First-principles data

r2SCAN meta-GGA gives Pb solute at the Σ7(321)[-111] STGB of fcc Al (1 solute atom per 1.19 nm²) (remark: not checked against measurements) a free-surface segregation energy from a substitutional site in bulk Al (negative if bound) (solute at its most stable site on either fracture surface) of -2.42 eV.